Simulation summary

interstitial H in amorphous In-W oxide (In:W = 5:1), mean over sites
functional: r2SCAN
remark: a learned potential made the glass; not checked against measurements; leaves out levels buried in the valence band, so may be too shallow
filled Kohn-Sham defect level relative to the conduction band minimum (charge -1, as a hydroxyl beside two trapped electrons): -0.83 eV

an O vacancy in amorphous Al-Sn-Zn oxide (Al:Sn:Zn = 1:2:4), mean over sites
functional: DD-PBE0
remark: a learned potential made the glass; leaves out levels buried in the valence band, so may be too shallow
filled Kohn-Sham defect level relative to the conduction band minimum (charge 0): -2.41 eV

oxygen vacancy (V_O) in amorphous tin zinc oxide with Sn:Zn = 2:1, mean over 3 sites with 3 Sn around the O site
functional: HSE06
remark: a learned potential made the glass; probably too shallow; leaves out levels buried in the valence band; some of its traps are shallow in r2SCAN, and may ionise in a larger cell
filled Kohn-Sham defect level relative to the conduction band minimum (charge 0): -1.09 eV

an O vacancy holding one H in amorphous Sn-Zn oxide (Sn:Zn = 1:1), mean over sites
functional: DD-PBE0
remark: a learned potential made the glass; not checked against measurements; leaves out levels buried in the valence band, so may be too shallow; some of its traps are shallow in r2SCAN, and may ionise in a larger cell
filled Kohn-Sham defect level relative to the conduction band minimum (charge -1): -1.70 eV